DFT results

## a single W adatom on Al(111) under 3% of biaxial compression
r2SCAN+rVV10 results
remark: this method missed its lab check on metal adatoms; a lower site may have been missed; one such structure, met by chance
adsorption energy from the free atom, once it has entered or rearranged the surface: -7.380 eV

## a-InGaO (In:Ga = 2:1), In atom (bonded to 6 O; 3.53 Å from the defect) at an O vacancy holding one H (charge +1; as H on metal; the missing O was bonded to 2 In and 1 Ga; nearest metals Ga at 1.9 Å, In at 2.1 Å, In at 2.7 Å, In at 3.3 Å and In at 3.5 Å)
r2SCAN results
remark: such values missed their lab check, which had only other elements; a learned potential made the glass
quadrupole coupling C_Q of ¹¹⁵In: 101 MHz
field-gradient asymmetry η: 0.18

## antiparallel bilayer of CdI2-type ZnBr2 on ZrSe2 sliding from AbC AcB to AbC BaC stacking, stacking written from the bottom layer up, anion sites capitalized, lattice mismatch fully accommodated by strain
r2SCAN+rVV10 results
remark: not checked against measurements; rough, as the fitted sliding curve is poor; the shear stress is rough
peak interlayer shear stress (out of AbC AcB stacking): 300 MPa

## NbAl3 [I4/mmm], N migration by the interstitial mechanism, in the fastest direction, within the (001) plane, under 1 bar of N2, as if the solution stayed dilute and no compound formed
r2SCAN + harmonic transition-state theory results
remark: not checked against measurements
log10 of the permeability in atoms/(m s) (100 °C): -8.0
log10 of the permeability in atoms/(m s) (400 °C): 3.6
log10 of the permeability in atoms/(m s) (800 °C): 9.1

## SiH₃Cl on CoSi(100) with mixed Co/Si termination and an iPr-amd precoverage of 1.3 per nm², 1.56 nm² cell, iPr-amd: N,N'-diisopropylacetamidinate
rev-vdW-DF2 results
remark: it may split as it lands
net Bader charge on the adsorbate: -0.29 e
work function change on adsorption: 0.13 eV
highest harmonic wavenumber of the adsorbate: 2094 cm-1

## amorphous In-Ga-Zn oxide (In:Ga:Zn = 1:3:2), O atom (bonded to 1 In and 3 Zn; to 1 In and 2 Zn without the defect; 2.70 Å from the defect) at interstitial H (charge -1; as a hydroxyl; nearest metals Ga at 2.3 Å, Zn at 2.4 Å, Zn at 2.7 Å, In at 2.8 Å and Ga at 2.8 Å)
r2SCAN results
remark: such values missed their lab check; a learned potential made the glass; metals trap two of the electrons, and in HSE06 such forms are almost never as stable as charge +1; includes a lasting rearrangement of the glass
quadrupole coupling C_Q of ¹⁷O: -1.83 MHz
field-gradient asymmetry η: 0.73

## Ge(111), with one H on each top Ge atom, after adsorbing 6.4 H per nm², reaction H(g) → H(surface), 1.25 nm² cell
r2SCAN+rVV10 results
remark: this method missed its lab check on metals; a rebuilt layer, which a real surface needn't reach
mean reaction energy (from zero up to this coverage): -2.12 eV

## Br-for-Si substitution at one site in the top plane of the Si-terminated C49-TiSi₂(021) surface, a shortest, c intermediate, b longest axis, Br relaxes off-site
BEEF-vdW on rescaled rev-vdW-DF2 geometries results
remark: the same calculation in rev-vdW-DF2 missed its lab check on pure metals; the real surface would probably be partly covered by its own adatoms
substitution energy (Br taken from gaseous HBr minus ½ H2, Si returned to solid Si): -1.56 eV
segregation energy (from the like site 5.4 Å deep, negative if this site is favored): -4.77 eV

## tetragonal rutile tin(IV) oxide, Co atom occupying a Sn lattice site, charge -1, spin 2, about D2h symmetry, nucleus: O with 1 Co at 2.01 Å and 2 Sn at 2.05 Å, 2.01 Å from the atom with the most spin, mean of 2 alike
r2SCAN on HSE06 geometries results
remark: in a test radical the isotropic part was over 25% off the all-electron value
isotropic ¹⁷O hyperfine coupling a: -20.8 MHz
axial ¹⁷O hyperfine coupling b (A∥ = a + 2b): -3.18 MHz

## a-InZnO (In:Zn = 5:1), O atom (bonded to 4 In; 3.95 Å from the defect) at an O vacancy holding one H (charge +1; as H on metal; the missing O was bonded to 3 In; nearest metals In at 1.9 Å, In at 2.0 Å, In at 2.1 Å, In at 3.6 Å and In at 3.7 Å)
r2SCAN results
remark: not checked against measurements; a learned potential made the glass; without the cell's charged background, about 0.2 eV higher per unit of positive charge; with the core hole its sign may differ
initial-state O 1s binding-energy shift (relative to its element's mean in the defect-free film): 0.10 eV
initial-state O 1s binding-energy shift (relative to the same atom without the defect): 0.09 eV

## adsorbed Ni monomer on compressively strained Mo(110) (1.5%, biaxial)
r2SCAN+rVV10 results
remark: this method missed its lab check on metal adatoms
adsorption energy from the free atom (negative if bound): -4.490 eV

## a-InZnO (In:Zn = 1:5), O atom (bonded to 4 Zn at 1.93 to 2.04 Å), melt-quench model no. 4, without defects
LAK on r2SCAN geometries results
remark: such values missed their lab check; a learned potential made the glass
quadrupole coupling C_Q of ¹⁷O: -2.23 MHz

## tetragonal (P42/nmc) ZrO2 with Lu on 6.25% of the cation sites and compensating vacancies on 1.56% of the O sites, clamped to the polar phase's (111) plane at -2% biaxial strain, in its own lowest orientation, one quasi-random Zr30Lu2O63 cell
r2SCAN results
remark: the same calculation in r2SCAN+rVV10 missed its lab check
energy relative to the polar Pca21 film: -8.6 meV per formula unit

## isolated manganese adatom on the (110) surface of tantalum subjected to 3% tensile biaxial strain
r2SCAN+rVV10 results
remark: not checked against measurements
hopping diffusion barrier in the easiest direction: 0.364 eV

## elemental ruthenium [P6₃/mmc], Mo-F complex (substitutional Mo and off-center substitutional F on two Ru sites), separated by 3.20 Å, their lattice sites by 2.65 Å, no host atom adjacent to both, 3 Ru around F, 96-site supercell
r2SCAN results
shortest F-Ru distance: 2.15 Å
displacement of F off the lattice site: 0.73 Å

## 3C-carborundum, defect pair of the Si vacancy and an O atom occupying a C lattice site, lowest-energy configuration for each charge state
HSE06 results
remark: the spin is unsure; a charge isn't stable at this strain; not checked against measurements
transition level above the valence band top at -2% biaxial strain in the (001) plane in the most favourable orientation (0/-1): 2.056 eV
transition level above the valence band top at +2% biaxial strain in the (001) plane in the most favourable orientation (0/-1): 1.944 eV
transition level above the valence band top at +1% strain under uniaxial stress along [110] in the most favourable orientation (0/-1): 2.144 eV

## aqueous [Pd(C3H2O4)2]²⁻, square planar, singlet, ligand bound by 4 carboxyl O; ligand, in any protonation state: malonate
B3LYP-D4/C-PCM with no outer waters results
zero-point energy: 288.1 kJ/mol
coordination number of Pd: 4

## the reaction TaBr* → Ta* + Br* on Al-terminated Al3Ta(110) precovered with 6.5 Al per nm², 1.4 nm² cell
optB88-vdW//rev-vdW-DF2 results
remark: this method puts whole depositions too far uphill; an adsorbed state may be short-lived
reaction energy (each species adsorbed separately): 0.76 eV

## δ-phase ZnCl₂(100), ligand transfer Cl* + Sn(acac)2 → acac* + SnCl(acac), which hands acac to a top Zn atom (originally bonded to 4 Cl), in-plane supercell area: 1.82 nm2
RPBE//r2SCAN+rVV10 results
remark: not checked against measurements; the product has a lower form
reaction energy (from the separated reactants to the separated products): 0.70 eV

## OH/H-terminated AlN(101̄0) (one OH on each surface Al, one H on each surface N), band of the N-H stretch of weakly hydrogen-bonded NH bonded to three Al (the lower in wavenumber of 2 such; one mode per cell) at the reacting site after the step O-H* + MoO2Cl2 → O-MoO2Cl* + HCl, slab model with a cell area of 0.9 nm²
r2SCAN+rVV10 results
remark: the product may have lower forms
harmonic wavenumber: 3339 cm-1
harmonic wavenumber with D in place of H: 2437 cm-1

## H interstitial in amorphous In-Ga-Zn-O (In:Ga:Zn = 1:1:2), sample #4, 162 atoms
DD-PBE0 + transition-state theory with r2SCAN prefactors results
remark: a learned potential made the glass; the activation energy is too high, to judge by measurements
log10 of the defect's diffusivity in cm²/s (charge +1, at 100 °C): -20.9
log10 of the defect's diffusivity in cm²/s (charge +1, at 200 °C): -16.8
log10 of the defect's diffusivity in cm²/s (charge +1, at 300 °C): -14.2
log10 of the defect's diffusivity in cm²/s (charge +1, at 400 °C): -12.3

## ordered In₀.₇₅Al₀.₂₅As [P4̄3m], Pt interstitial, alloy with an ordered atomic arrangement
HSE06 results
remark: a lower state may be missing; this method missed its lab check on levels
zero phonon line (electron capture at charge +1): 0.73 eV
relaxation energy (electron capture at charge +1): 0.29 eV
mean phonon energy (electron capture at charge +1): 18 meV
lower bound on the Huang Rhys factor (electron capture at charge +1): 16.1
classical barrier to nonradiative capture (electron capture at charge +1): 0.17 eV
emission peak if radiative (electron capture at charge +1): 0.44 eV

## the reaction SiH4* → SiH3* + H* on Si-terminated tetragonal WSi2(112) precovered with 4.0 N(CH3)2 per nm², 1.24 nm² cell
rev-vdW-DF2 results
remark: this method missed its lab check on clean surfaces' barriers
activation barrier from the adsorbed reactant: 0.74 eV
reverse activation barrier from the separately adsorbed products: 1.39 eV
energy of the transition state relative to the gas-phase reactant: 0.51 eV

## SiFI₃* dissociation to SiFI₂* + I* over Si-terminated HfSi(210) (lattice constants b < c < a)
harmonic transition-state theory on RPBE//rev-vdW-DF2 results
remark: it probably has a faster way to split; no saddle, as the path falls straight to the products
log10 of the backward rate constant in s⁻¹ (300 °C, per site at unit coverages): 3.3
log10 of the reaction probability per collision from the gas (300 °C): 0.0